First-principles data

Crystal, System, Method, q_Bader(Au) [e], Site-projected moment of Au (Hirshfeld scheme) [Bohr magnetons], Total magnetization [Bohr magnetons], Shortest Au–W interatomic distance [angstrom]
one Au atom on free-standing monolayer 1H-WSe2 with a vacancy of one W and all its six Se neighbours, where it lands, r2SCAN+rVV10, -0.60, 0.18, 5, 3.08